First-principles data

We ran HSE06 on the Al_Si substitutional defect near the Si3N4/Al0.25Ga0.75N interface, polar-face model (a-Si3N4, 2.6 Å from interface 1 on metal-polar Al0.25Ga0.75N(0001), site with 4 N neighbours) (remark: one site in one model; a metastable level; the glass itself may hold the carrier; the defect moves or rebonds away from this site; this method missed its lab check) and found that its vertical level above valence band of Al0.25Ga0.75N (charge 0 to -1) is 1.89 eV, its relaxation energy after the vertical transition (charge 0 to -1) is 0.94 eV and its mass-weighted displacement ΔQ between the charge states (0/-1) is 1.7 amu^½ Å.
We ran HSE06 on V_Al defect in the interface region of Al2O3 on Al0.25Ga0.75N(0001) (4.1-Å depth in Al0.25Ga0.75N relative to interface 2, (000-1) (N-polar) Al0.25Ga0.75N face adjoining Al2O3, bonded to 4 N atoms) (remark: one site in one model; a metastable level; the defect moves or rebonds away from this site; this method missed its lab check; includes rebonding) and found that its vertical level above valence band of Al0.25Ga0.75N (charge +3 to +2) is 2.19 eV, its relaxation energy after the vertical transition (charge +3 to +2) is 1.10 eV, its vertical level above valence band of Al0.25Ga0.75N (charge +2 to +3) is 0.01 eV, its relaxation energy after the vertical transition (charge +2 to +3) is 1.08 eV and its mass-weighted displacement ΔQ between the charge states (+3/+2) is 3.9 amu^½ Å.
When a Ga vacancy near the SiO2 interface on both polar faces of Al0.25Ga0.75N (1.2-Å depth in Al0.25Ga0.75N relative to interface 2, (000-1) (N-polar) Al0.25Ga0.75N face adjoining SiO2, bonded to 4 N atoms) is calculated with HSE06 (remark: one site in one model; includes a wider rearrangement of the stack; not converged with the cell's size; this method missed its lab check), the vertical level above valence band of Al0.25Ga0.75N (charge +2 to +1) is 3.20 eV, the relaxation energy after the vertical transition (charge +2 to +1) is 1.34 eV, the vertical level above valence band of Al0.25Ga0.75N (charge +1 to +2) is 0.53 eV, the relaxation energy after the vertical transition (charge +1 to +2) is 1.34 eV and the mass-weighted displacement ΔQ between the charge states (+2/+1) is 4.5 amu^½ Å.